## monoclinic Pb2SnSiCl12 in C2
PBE+D3(BJ) results
remark: doubtful: the cell and its end members may not have kept one structure
PbSiCl6–PbSnCl6 mixing energy (P312 endmembers as reference): -0.072 meV/atom